Relaxed structures from a DFT study of these cases:
- triethylaluminium adsorbed on a full inhibitor layer of butanethiol (bound by BuSH → C4H9S* + ½ H2; 6.1 per nm²) on bare W(110)
- the reaction AlEt3 → C6H14Al* + H* (by C-H scission; AlEt3 = triethylaluminium) at a full inhibitor layer of butanethiol (bound by BuSH → C4H9S* + ½ H2; 6.1 per nm²) on bare W(110)
- the reaction [C4H9S]* + AlEt3 → Et* + [C4H9S]AlEt2 (AlEt3 = triethylaluminium) at a full inhibitor layer of butanethiol (bound by BuSH → C4H9S* + ½ H2; 6.1 per nm²) on bare W(110)
- the reaction AlEt3 → AlEt2* + Et* (AlEt3 = triethylaluminium) at a full inhibitor layer of butanethiol (bound by BuSH → C4H9S* + ½ H2; 6.1 per nm²) on bare W(110)
- triethylaluminium adsorbed on a full inhibitor layer of butanethiol (bound by BuSH → C4H9S* + ½ H2; 6.1 per nm²), less one molecule per cell, on bare W(110)
- the reaction AlEt3 → C6H14Al* + H* (by C-H scission; AlEt3 = triethylaluminium) at a full inhibitor layer of butanethiol (bound by BuSH → C4H9S* + ½ H2; 6.1 per nm²), less one molecule per cell, on bare W(110)
- the reaction [C4H9S]* + AlEt3 → Et* + [C4H9S]AlEt2 (AlEt3 = triethylaluminium) at a full inhibitor layer of butanethiol (bound by BuSH → C4H9S* + ½ H2; 6.1 per nm²), less one molecule per cell, on bare W(110)

They can include metastable forms and reference structures, such as a clean host or a free molecule. Learned potentials proposed many of the starting structures, and made any amorphous part.

A slab (AlC42H96S9W84), relaxed in r2SCAN+rVV10 with the first 42 atoms held:
232
Lattice="12.9382 0 0 -5.9863 11.47 0 0 0 32.5" pbc="T T F"
W 3.862 0.273 6
W 11.586 0.819 6
W 6.373 1.365 6
W 1.159 1.912 6
W 8.883 2.458 6
W 3.669 3.004 6
W -1.545 3.55 6
W 6.179 4.096 6
W 0.965 4.643 6
W 8.69 5.189 6
W 3.476 5.735 6
W -1.738 6.281 6
W 5.986 6.827 6
W 0.772 7.374 6
W 8.497 7.92 6
W 3.283 8.466 6
W -1.931 9.012 6
W 5.793 9.558 6
W 0.579 10.104 6
W -4.635 10.651 6
W 3.09 11.197 6
W 0 0 8.235
W 7.724 0.546 8.235
W 2.51 1.092 8.235
W 10.235 1.639 8.235
W 5.021 2.185 8.235
W -0.193 2.731 8.235
W 7.531 3.277 8.235
W 2.317 3.823 8.235
W 10.042 4.37 8.235
W 4.828 4.916 8.235
W -0.386 5.462 8.235
W 7.338 6.008 8.235
W 2.124 6.554 8.235
W -3.09 7.101 8.235
W 4.635 7.647 8.235
W -0.579 8.193 8.235
W 7.145 8.739 8.235
W 1.931 9.285 8.235
W -3.283 9.832 8.235
W 4.441 10.378 8.235
W -0.772 10.924 8.235
W 3.858 0.275 10.449
W 8.878 2.466 10.449
W 3.684 2.997 10.444
W -4.624 10.651 10.446
W 11.588 0.819 10.485
W 6.383 1.354 10.453
W 1.164 1.913 10.494
W -1.545 3.557 10.499
W 6.17 4.102 10.458
W 0.971 4.639 10.493
W 8.691 5.186 10.458
W 3.471 5.739 10.505
W -1.75 6.287 10.453
W 5.987 6.83 10.477
W 0.751 7.362 10.483
W 8.488 7.92 10.454
W 3.275 8.449 10.474
W -1.925 9.01 10.452
W 5.792 9.562 10.495
W 0.577 10.098 10.465
W 3.103 11.205 10.49
W 7.713 0.551 12.619
W 2.518 1.099 12.622
W 5.019 2.167 12.637
W -0.205 2.709 12.613
W 7.524 3.266 12.63
W 10.037 4.368 12.628
W 4.851 4.898 12.626
W -3.099 7.097 12.624
W -0.593 8.202 12.634
W 7.16 8.744 12.611
W -3.279 9.822 12.632
W 4.391 10.289 12.629
W -0.789 10.924 12.643
W 2.349 3.783 12.741
W 7.339 5.994 12.657
W 2.117 6.603 12.675
W 1.886 9.289 12.665
W 10.198 1.637 12.769
W -0.43 5.478 12.778
W 4.635 7.611 12.803
W -5.962 11.435 12.757
S 11.245 0.23 14.432
S 9.054 3.064 14.525
S 0.666 4.106 14.452
S -1.572 6.878 14.521
S 6.576 7.359 14.533
S 0.794 10.64 14.486
S -4.134 11.105 14.519
S 4.246 3.436 14.555
S 3.329 6.791 14.755
H 3.722 0.552 15.731
H 6.842 1.236 15.739
H 2.464 8.881 15.698
H 6.247 3.982 15.774
H 9.07 5.108 15.806
H 8.464 8.174 15.793
H -1.425 8.928 15.786
H 10.62 4.256 15.948
C 7.248 0.243 15.956
H 8.34 0.3 15.951
C 2.656 0.51 15.972
H 2.266 1.532 15.976
C 5.19 4.137 16.013
C 9.534 4.134 15.994
H 4.978 5.208 16.019
C -1.038 7.924 15.986
H 0.055 7.963 15.956
C 3.2 8.141 16.021
C 7.388 8.189 15.992
H 4.182 8.623 16.021
H 7.051 9.229 15.976
C 11.655 0.826 16.145
H -0.195 0.914 16.139
H 11.225 1.828 16.186
C 1.034 4.686 16.188
H 2.121 4.783 16.205
H 0.6 5.685 16.228
H 0.933 2.79 17.203
H -2.67 7.289 17.223
H -3.197 10.225 17.201
H 5.598 10.412 17.182
H -0.381 11.091 17.189
C 0.715 11.12 17.239
H 4.089 11.303 17.22
H 5.075 2.414 17.294
H 3.653 3.431 17.335
H 7.977 3.38 17.261
C 4.75 3.461 17.296
C 9.067 3.494 17.287
H -0.565 3.702 17.251
C 0.525 3.802 17.304
H 7.382 6.449 17.253
C -1.575 7.332 17.273
H 5.909 7.39 17.325
C 7.001 7.478 17.274
H 1.036 10.074 17.323
C -3.626 11.234 17.258
C 5.177 11.42 17.275
H 9.468 2.476 17.364
H -1.241 6.292 17.373
H 1.818 7.285 17.444
C 2.884 7.536 17.381
H -4.709 11.089 17.358
H 3.421 6.584 17.489
H 3.972 0.603 18.414
H 6.791 1.456 18.409
H -1.484 9.16 18.41
H 2.771 9.416 18.44
C 7.145 0.421 18.479
C 2.886 0.487 18.494
H 8.24 0.488 18.488
H 2.485 1.507 18.509
C 5.268 4.171 18.544
H 6.36 4.25 18.495
C 9.475 4.294 18.522
H 10.563 4.429 18.52
H 4.901 5.204 18.543
H 9.054 5.304 18.459
C -1.145 8.122 18.506
H -0.05 8.171 18.537
C 7.509 8.2 18.517
H 8.601 8.278 18.475
C 3.271 8.447 18.538
H 4.344 8.657 18.479
H 7.142 9.233 18.507
C 11.561 0.567 18.615
H -0.287 0.672 18.647
H 11.167 1.589 18.662
C 0.927 4.38 18.664
H 2.017 4.495 18.691
H 0.52 5.395 18.756
H 0.856 2.511 19.767
C 0.466 3.53 19.84
C 4.853 3.475 19.834
C 9.046 3.632 19.826
H -2.761 7.493 19.816
C -1.669 7.519 19.803
C 7.079 7.517 19.807
H -3.038 10.234 19.817
H 5.519 10.244 19.845
C -3.452 11.246 19.794
H -0.418 11.192 19.805
H 4.008 11.152 19.83
C 0.673 11.262 19.779
C 5.097 11.252 19.829
H 5.24 2.453 19.873
H 9.481 2.632 19.923
H 3.764 3.411 19.913
H -0.625 3.462 19.877
H 7.96 3.518 19.877
H -1.319 6.49 19.927
H 7.45 6.488 19.856
H 5.988 7.47 19.873
C 2.945 7.835 19.896
H 1.064 10.246 19.896
H -4.535 11.155 19.914
H 3.451 6.873 20.026
H 1.87 7.668 20.011
H 6.977 0.372 20.648
H 2.922 0.315 20.662
H 5.221 4.006 20.713
H 9.361 4.217 20.693
H 7.444 8.046 20.69
H -1.336 8.088 20.673
H 3.277 8.519 20.691
H 11.37 0.277 20.759
H 0.805 3.947 20.79
H 0.545 6.114 21.582
H 5.692 6.273 21.888
H 2.864 10.681 21.945
H 3.386 5.261 22.17
H 0.667 8.56 22.252
H 4.918 9.273 22.528
C 0.302 6.444 22.596
H -0.789 6.509 22.654
C 5.352 5.888 22.852
Al 2.967 7.667 22.92
C 1.003 7.766 22.932
H 5.778 4.886 22.966
C 3.822 5.898 22.951
C 3.26 10.61 22.962
H 9.862 0.029 23.127
C 4.032 9.302 23.176
H 0.615 5.641 23.269
H 5.81 6.519 23.618
H 2.401 10.682 23.634
H 3.511 5.415 23.89
H 0.685 8.11 23.927
H 4.443 9.28 24.195

A slab (AlC38H87S8W84), relaxed in r2SCAN+rVV10 with the first 42 atoms held:
218
Lattice="12.9382 0 0 -5.9863 11.47 0 0 0 30" pbc="T T F"
W 3.862 0.273 6
W 11.586 0.819 6
W 6.373 1.365 6
W 1.159 1.912 6
W 8.883 2.458 6
W 3.669 3.004 6
W -1.545 3.55 6
W 6.179 4.096 6
W 0.965 4.643 6
W 8.69 5.189 6
W 3.476 5.735 6
W -1.738 6.281 6
W 5.986 6.827 6
W 0.772 7.374 6
W 8.497 7.92 6
W 3.283 8.466 6
W -1.931 9.012 6
W 5.793 9.558 6
W 0.579 10.104 6
W -4.635 10.651 6
W 3.09 11.197 6
W 0 0 8.235
W 7.724 0.546 8.235
W 2.51 1.092 8.235
W 10.235 1.639 8.235
W 5.021 2.185 8.235
W -0.193 2.731 8.235
W 7.531 3.277 8.235
W 2.317 3.823 8.235
W 10.042 4.37 8.235
W 4.828 4.916 8.235
W -0.386 5.462 8.235
W 7.338 6.008 8.235
W 2.124 6.554 8.235
W -3.09 7.101 8.235
W 4.635 7.647 8.235
W -0.579 8.193 8.235
W 7.145 8.739 8.235
W 1.931 9.285 8.235
W -3.283 9.832 8.235
W 4.441 10.378 8.235
W -0.772 10.924 8.235
W 3.858 0.275 10.455
W 11.582 0.813 10.48
W 6.375 1.358 10.459
W 1.168 1.912 10.487
W 8.881 2.465 10.462
W 3.681 3.005 10.461
W -1.548 3.559 10.486
W 6.171 4.101 10.461
W 0.957 4.63 10.481
W 8.694 5.186 10.454
W 3.465 5.727 10.495
W -1.744 6.292 10.461
W 5.982 6.825 10.465
W 0.77 7.361 10.495
W 8.488 7.918 10.459
W 3.278 8.458 10.452
W -1.923 9.007 10.46
W 5.8 9.566 10.483
W 0.579 10.1 10.465
W -4.627 10.653 10.462
W 3.093 11.206 10.483
W 7.711 0.555 12.612
W 2.516 1.083 12.618
W 5.015 2.172 12.648
W -0.226 2.677 12.601
W 7.515 3.269 12.645
W 10.032 4.371 12.618
W 4.823 4.928 12.647
W 7.337 5.996 12.648
W 2.161 6.616 12.614
W -3.099 7.089 12.649
W -0.567 8.196 12.645
W 7.157 8.73 12.615
W -3.283 9.811 12.642
W 4.409 10.325 12.613
W 4.632 7.625 12.688
W 1.911 9.275 12.689
W -0.783 10.918 12.651
W 10.209 1.633 12.766
W 2.33 3.809 12.775
W -0.408 5.469 12.777
W 6.957 11.444 12.766
S 0.558 3.974 14.427
S 11.173 0.135 14.475
S 9.062 3.151 14.549
S 4.123 3.47 14.527
S -1.535 6.905 14.533
S 6.38 7.271 14.489
S 0.797 10.667 14.492
S -4.116 11.122 14.539
H 6.642 1.281 15.685
H 8.865 5.242 15.736
H 8.285 8.044 15.733
H 3.795 0.419 15.77
H 5.88 4.523 15.808
H -1.424 8.97 15.779
C 7.177 0.356 15.923
H 8.249 0.562 15.884
C 7.215 8.116 15.949
H 4.613 8.984 15.871
H 6.929 9.17 15.919
H 3.141 9.893 15.852
C 2.725 0.477 15.994
H 2.428 1.528 15.99
C 9.402 4.32 15.98
C 4.813 4.393 16.013
H 10.473 4.536 15.973
H 4.331 5.374 16.014
C -1.018 7.977 15.99
H 0.073 8.028 15.957
C 4.884 11.082 16.241
C 0.523 3.907 16.276
H 0.238 1.782 16.435
H -1.249 2.702 16.441
C 4.095 9.802 16.38
H 1.573 3.914 16.581
H 0.065 4.848 16.59
H 10.361 0.464 16.699
H 5.881 11.007 16.682
C -0.22 2.701 16.819
H 5.009 2.608 17.187
H 7.866 3.494 17.229
H 7.138 6.392 17.22
H -2.634 7.302 17.232
C 6.819 7.441 17.244
H -3.346 10.181 17.207
H -0.321 11.051 17.23
C 0.764 11.209 17.238
C 4.552 3.601 17.278
C 8.946 3.684 17.277
C -1.542 7.394 17.287
H 5.727 7.421 17.328
H 1.211 10.216 17.34
C -3.65 11.234 17.273
H 9.416 2.698 17.384
H 3.475 3.424 17.386
H -1.16 6.374 17.416
H 2.092 8.247 17.429
H -4.743 11.223 17.365
H 3.563 7.308 17.585
C 3.85 9.448 17.842
C 3.029 8.174 17.987
C -0.205 2.715 18.347
H 3.334 10.277 18.338
H 4.029 0.412 18.432
C 7.145 0.591 18.441
H 8.224 0.783 18.406
H 6.672 1.576 18.36
H 6.145 4.475 18.438
H 8.804 5.514 18.406
H 8.498 8.112 18.415
H -1.544 9.241 18.394
H 4.807 9.337 18.366
C 2.937 0.401 18.521
C 5.068 4.3 18.532
C 9.276 4.531 18.503
H 10.354 4.724 18.524
C 7.403 8.132 18.472
C -1.152 8.224 18.507
H -0.061 8.328 18.539
H 7.127 9.193 18.455
H 2.633 1.453 18.567
H 4.607 5.29 18.617
H 12.442 0.59 18.696
H 10.951 1.527 18.714
H 0.835 2.733 18.692
H -0.645 3.656 18.696
C 12.007 1.546 18.996
H 2.093 4.835 19.019
H 2.791 7.968 19.031
H 1.21 6.344 19.167
C 1.594 5.493 19.738
H 5.252 2.505 19.766
C 4.788 3.494 19.794
H 7.772 3.688 19.827
C 8.849 3.873 19.81
H 7.219 6.445 19.827
H -2.736 7.527 19.823
C 6.934 7.5 19.776
C -1.646 7.613 19.812
H -3.184 10.102 19.772
C -3.463 11.158 19.802
H -0.279 11.229 19.845
C 0.798 11.407 19.768
H 9.346 2.909 19.943
H 3.709 3.319 19.897
H -1.237 6.609 19.949
H 5.844 7.546 19.861
H 1.295 10.438 19.869
H -4.545 11.208 19.945
H 12.062 1.609 20.085
H 0.73 4.941 20.117
H 3.418 6.418 20.482
H 7.083 0.557 20.617
H 7.358 8.002 20.648
H 2.993 0.134 20.68
H 5.18 4.003 20.683
H 9.094 4.498 20.672
H -1.35 8.216 20.673
C 2.537 5.897 20.877
H 1.807 2.396 21.101
H 2.042 6.641 21.518
Al 3.116 4.401 22.012
H 6.11 5.6 22.016
C 1.992 2.786 22.112
H 0.996 3.09 22.465
H 3.527 1.336 22.687
H 5.069 6.735 22.85
H 1.891 0.787 23.033
C 2.537 1.67 23.013
C 5.582 5.776 22.958
C 4.6 4.642 23.28
H 5.142 3.696 23.407
H 6.347 5.903 23.729
H 2.651 2.012 24.044
H 4.147 4.825 24.266

A slab (AlC38H87S8W84), relaxed in r2SCAN+rVV10 with the first 42 atoms held:
218
Lattice="12.9382 0 0 -5.9863 11.47 0 0 0 30" pbc="T T F"
W 3.862 0.273 6
W 11.586 0.819 6
W 6.373 1.365 6
W 1.159 1.912 6
W 8.883 2.458 6
W 3.669 3.004 6
W -1.545 3.55 6
W 6.179 4.096 6
W 0.965 4.643 6
W 8.69 5.189 6
W 3.476 5.735 6
W -1.738 6.281 6
W 5.986 6.827 6
W 0.772 7.374 6
W 8.497 7.92 6
W 3.283 8.466 6
W -1.931 9.012 6
W 5.793 9.558 6
W 0.579 10.104 6
W -4.635 10.651 6
W 3.09 11.197 6
W 0 0 8.235
W 7.724 0.546 8.235
W 2.51 1.092 8.235
W 10.235 1.639 8.235
W 5.021 2.185 8.235
W -0.193 2.731 8.235
W 7.531 3.277 8.235
W 2.317 3.823 8.235
W 10.042 4.37 8.235
W 4.828 4.916 8.235
W -0.386 5.462 8.235
W 7.338 6.008 8.235
W 2.124 6.554 8.235
W -3.09 7.101 8.235
W 4.635 7.647 8.235
W -0.579 8.193 8.235
W 7.145 8.739 8.235
W 1.931 9.285 8.235
W -3.283 9.832 8.235
W 4.441 10.378 8.235
W -0.772 10.924 8.235
W 3.858 0.275 10.455
W 11.583 0.813 10.484
W 6.376 1.358 10.46
W 1.169 1.913 10.487
W 8.882 2.465 10.463
W 3.682 3.004 10.459
W -1.548 3.56 10.488
W 6.171 4.102 10.46
W 0.957 4.629 10.481
W 8.694 5.186 10.455
W 3.465 5.727 10.496
W -1.744 6.292 10.46
W 5.983 6.825 10.465
W 0.77 7.36 10.496
W 8.488 7.918 10.46
W 3.278 8.458 10.451
W -1.922 9.007 10.46
W 5.801 9.566 10.485
W 0.579 10.1 10.465
W -4.627 10.653 10.463
W 3.093 11.207 10.485
W 7.711 0.554 12.616
W 2.515 1.084 12.622
W 5.017 2.171 12.648
W -0.227 2.676 12.598
W 7.513 3.271 12.643
W 10.032 4.369 12.621
W 4.824 4.929 12.648
W 7.338 5.994 12.647
W 2.163 6.619 12.612
W -3.1 7.091 12.648
W -0.566 8.198 12.647
W 7.158 8.729 12.617
W -3.28 9.812 12.642
W 4.41 10.325 12.614
W -0.784 10.918 12.649
W 4.633 7.625 12.687
W 1.914 9.274 12.688
W 10.207 1.632 12.767
W 2.332 3.806 12.774
W -0.41 5.469 12.778
W 6.959 11.442 12.766
S 0.565 3.979 14.419
S 11.174 0.133 14.485
S 9.053 3.139 14.548
S 4.116 3.466 14.528
S -1.533 6.899 14.529
S 6.376 7.263 14.488
S 0.792 10.651 14.49
S -4.113 11.116 14.542
H 6.646 1.258 15.695
H 8.877 5.236 15.732
H 8.288 8.076 15.699
H 3.806 0.433 15.754
H 5.847 4.587 15.793
H -1.372 8.951 15.793
H 4.616 8.97 15.849
H 3.14 9.872 15.841
C 7.18 0.33 15.924
H 8.252 0.533 15.885
C 7.22 8.128 15.93
H 6.913 9.176 15.904
C 2.737 0.476 15.987
H 2.427 1.525 15.989
C 9.402 4.307 15.976
C 4.788 4.412 16.007
H 10.476 4.509 15.97
H 4.266 5.373 16.013
C -0.998 7.943 15.997
H 0.095 7.961 15.97
C 4.877 11.063 16.248
C 0.563 3.927 16.269
H 0.253 1.806 16.439
C 4.094 9.778 16.37
H -1.221 2.743 16.467
H 1.618 3.921 16.555
H 0.121 4.876 16.585
H 10.349 0.441 16.708
H 5.874 10.99 16.692
C -0.187 2.732 16.828
H 5.075 2.643 17.185
H 7.852 3.517 17.231
H 7.215 6.412 17.214
H -2.64 7.311 17.224
C 6.859 7.45 17.235
H -3.294 10.18 17.2
H -0.319 11.024 17.231
C 0.767 11.176 17.237
C 4.576 3.615 17.278
C 8.938 3.676 17.273
C -1.546 7.367 17.286
H 5.769 7.391 17.33
H 1.209 10.179 17.332
C -3.616 11.227 17.268
H 9.381 2.677 17.372
H 3.509 3.392 17.404
H -1.2 6.334 17.409
H 2.096 8.187 17.392
H -4.709 11.196 17.367
H 3.581 7.262 17.495
C 3.847 9.392 17.824
C 3.041 8.105 17.936
H 4.803 9.281 18.349
H 3.319 10.205 18.336
H 4.058 0.435 18.419
C 7.153 0.552 18.442
H 8.235 0.729 18.413
H 6.694 1.543 18.358
C -0.149 2.748 18.355
H 6.148 4.567 18.405
H 8.871 5.511 18.401
H 8.526 8.197 18.377
H -1.498 9.206 18.405
H 7.111 9.219 18.431
C 2.967 0.401 18.514
C 5.083 4.342 18.52
C 9.299 4.508 18.5
H 10.384 4.653 18.523
C -1.138 8.177 18.513
C 7.432 8.171 18.45
H 2.643 1.447 18.568
H 4.578 5.309 18.612
H -0.045 8.247 18.552
H 12.47 0.628 18.7
H 10.992 1.586 18.725
H 0.895 2.746 18.687
H -0.567 3.697 18.71
C 12.048 1.589 19.006
H 2.817 7.858 18.975
H 2.126 4.851 19.16
H 1.178 6.306 19.408
H 5.363 2.557 19.75
C 4.865 3.528 19.79
H 7.758 3.729 19.819
C 8.842 3.872 19.807
H 7.343 6.487 19.816
H -2.752 7.515 19.812
C 7.01 7.527 19.763
C -1.66 7.573 19.811
H -3.12 10.093 19.755
C -3.412 11.145 19.794
H -0.288 11.205 19.837
C 0.79 11.374 19.768
H 9.3 2.889 19.946
H 3.797 3.317 19.927
C 1.639 5.459 19.928
H -1.278 6.558 19.949
H 5.92 7.525 19.864
H 1.278 10.401 19.877
H -4.493 11.18 19.948
H -0.833 1.647 20.095
H 0.827 4.852 20.338
H 7.073 0.523 20.618
H 3.456 6.456 20.591
H 7.423 8.053 20.627
H 3.048 0.121 20.671
H 5.271 4.052 20.665
H 9.107 4.489 20.668
H -1.356 8.165 20.678
C 2.625 5.883 21.022
H 1.988 2.379 21.273
H 2.133 6.589 21.707
H 6.252 5.748 21.932
Al 3.338 4.4 22.099
C 2.312 2.727 22.264
H 3.99 1.34 22.496
H 1.373 2.95 22.79
C 5.796 5.868 22.919
H 5.236 6.807 22.889
C 3.056 1.604 23.001
H 2.465 0.687 23.084
H 5.482 3.759 23.325
C 4.891 4.682 23.274
H 6.615 6.003 23.632
H 3.328 1.907 24.015
H 4.506 4.808 24.297

A slab (AlC38H87S8W84), relaxed in r2SCAN+rVV10 with the first 42 atoms held:
218
Lattice="12.9382 0 0 -5.9863 11.47 0 0 0 30" pbc="T T F"
W 3.862 0.273 6
W 11.586 0.819 6
W 6.373 1.365 6
W 1.159 1.912 6
W 8.883 2.458 6
W 3.669 3.004 6
W -1.545 3.55 6
W 6.179 4.096 6
W 0.965 4.643 6
W 8.69 5.189 6
W 3.476 5.735 6
W -1.738 6.281 6
W 5.986 6.827 6
W 0.772 7.374 6
W 8.497 7.92 6
W 3.283 8.466 6
W -1.931 9.012 6
W 5.793 9.558 6
W 0.579 10.104 6
W -4.635 10.651 6
W 3.09 11.197 6
W 0 0 8.235
W 7.724 0.546 8.235
W 2.51 1.092 8.235
W 10.235 1.639 8.235
W 5.021 2.185 8.235
W -0.193 2.731 8.235
W 7.531 3.277 8.235
W 2.317 3.823 8.235
W 10.042 4.37 8.235
W 4.828 4.916 8.235
W -0.386 5.462 8.235
W 7.338 6.008 8.235
W 2.124 6.554 8.235
W -3.09 7.101 8.235
W 4.635 7.647 8.235
W -0.579 8.193 8.235
W 7.145 8.739 8.235
W 1.931 9.285 8.235
W -3.283 9.832 8.235
W 4.441 10.378 8.235
W -0.772 10.924 8.235
W 8.868 2.47 10.449
W 8.489 7.914 10.449
W -4.616 10.641 10.442
W 3.88 0.288 10.475
W 11.58 0.824 10.464
W 6.379 1.37 10.462
W 1.15 1.892 10.479
W 3.65 3.018 10.452
W -1.534 3.555 10.484
W 6.157 4.091 10.472
W 0.942 4.634 10.482
W 8.691 5.174 10.46
W 3.471 5.75 10.48
W -1.742 6.282 10.473
W 5.983 6.826 10.465
W 0.776 7.377 10.495
W 3.288 8.464 10.485
W -1.922 9.001 10.458
W 5.796 9.57 10.495
W 0.59 10.1 10.473
W 3.1 11.172 10.465
W 7.732 0.558 12.584
W 2.517 1.097 12.607
W 10.203 1.659 12.607
W 2.324 3.802 12.624
W 4.834 4.922 12.642
W 7.321 5.999 12.64
W -3.097 7.09 12.635
W 7.15 8.738 12.613
W -3.289 9.817 12.628
W -0.815 10.846 12.625
W 5.011 2.206 12.739
W -0.218 2.711 12.691
W 7.56 3.318 12.697
W 10.013 4.371 12.678
W -0.375 5.427 12.743
W 2.171 6.58 12.654
W 4.647 7.632 12.735
W -0.555 8.201 12.652
W 4.452 10.356 12.656
W 1.937 9.268 12.818
W -5.932 11.426 12.752
S 11.325 0.493 14.4
S 6.098 0.816 14.365
S 3.931 3.578 14.503
S 6.538 7.294 14.524
S -4.17 11.149 14.518
S -1.62 7.048 14.56
S 8.916 3.457 14.734
S 0.235 4.006 14.68
H 0.768 10.002 14.916
Al 2.89 7.849 15.108
H 8.572 0.216 15.151
C 1.775 9.667 15.169
H 8.552 8.226 15.45
H 3.469 0.958 15.732
H 0.679 6.572 15.664
H -2.121 9.12 15.704
H 4.472 5.535 15.806
C 7.534 8.208 15.847
H 7.146 9.226 15.831
H 3.662 10.475 15.773
C 2.621 10.776 15.751
C 2.416 0.769 15.947
H 1.876 1.716 15.858
H 11.272 3.14 15.934
H 5.724 4.291 15.932
H 7.637 5.179 15.87
H 2.009 5.497 15.885
H -0.43 8.645 15.935
C 4.648 4.474 15.984
C -1.458 8.29 15.962
H 1.525 8.969 15.996
H 5.019 8.956 16.026
C -0.931 3.918 16.127
C 8.569 4.67 16.111
H -1.443 4.882 16.131
H 9.375 5.409 16.084
C 1.69 6.524 16.074
C 11.915 0.464 16.195
H -0.196 1.171 16.172
C 6.242 1.311 16.152
H 7.283 1.632 16.213
H 5.605 2.186 16.24
H 6.332 10.924 16.274
C 4.285 8.301 16.503
H 4.811 7.35 16.618
H 2.332 11.035 16.774
H 0.404 10.796 17.008
C 5.917 0.286 17.219
H 10.532 1.758 17.222
C 7.44 7.582 17.225
C 2.2 0.06 17.269
H 4.844 0.091 17.251
H 10.11 0.068 17.288
C 10.948 0.754 17.32
H 4.064 2.908 17.341
C 4.025 4 17.28
H 2.963 4.264 17.295
H 8.194 6.808 17.308
H -2.83 7.367 17.337
C -1.771 7.636 17.291
H -3.202 10.604 17.27
H 0.283 2.705 17.433
H 7.653 3.248 17.436
C -0.129 3.719 17.401
C 8.515 3.923 17.439
H 0.734 4.387 17.379
H -1.206 6.702 17.367
H 6.475 7.085 17.353
H -4.829 11.219 17.351
H 9.396 3.28 17.517
C 1.645 6.78 17.585
H 1.526 7.838 17.835
C 3.972 8.838 17.911
H 3.091 9.485 17.955
H 0.818 6.258 18.081
H 2.565 6.454 18.075
H 6.985 9.457 18.135
H 4.805 9.421 18.316
H 4.755 5.688 18.401
C 7.615 8.591 18.354
H -0.343 8.78 18.4
H -4.294 8.963 18.365
H -1.945 9.472 18.404
C 2.55 0.896 18.5
H 7.477 1.055 18.476
H 3.61 1.161 18.483
H 2.007 1.846 18.461
H 5.777 4.268 18.485
C 4.732 4.595 18.493
C -1.403 8.524 18.473
C 6.409 0.824 18.566
H -1.407 4.969 18.593
H 7.526 5.4 18.647
H 3.791 8.032 18.623
C 11.614 0.589 18.687
C -0.932 3.986 18.672
C 8.435 4.801 18.686
H 9.27 5.51 18.692
H 6.14 11.093 18.719
H -0.551 1.345 18.834
H 5.914 1.782 18.771
H 11.188 3.266 18.751
H 0.763 10.413 19.588
H 6.217 7.679 19.732
C 7.247 8.046 19.727
C 0.215 11.347 19.738
H 3.91 11.271 19.741
C 2.235 0.174 19.805
C 10.595 0.638 19.817
H 10.007 1.557 19.779
C 4.08 4.2 19.81
C -1.68 7.869 19.819
H 4.069 3.114 19.934
C -0.079 3.936 19.933
H 3.044 4.545 19.85
H 0.691 4.71 19.909
H -1.106 6.945 19.928
H -2.739 7.617 19.923
H -3.211 10.696 19.876
H -0.84 11.095 19.869
H -4.816 11.417 19.884
H 0.428 2.972 20.036
H 7.657 3.237 19.978
C 8.438 4.003 19.983
H 7.895 7.219 20.022
H 9.394 3.503 20.142
H 7.33 8.82 20.493
H -1.41 8.527 20.647
H 6.557 0.325 20.668
H 2.515 0.781 20.669
H 4.611 4.628 20.663
H 11.077 0.589 20.796
H -0.683 4.091 20.83
H 8.261 4.653 20.843
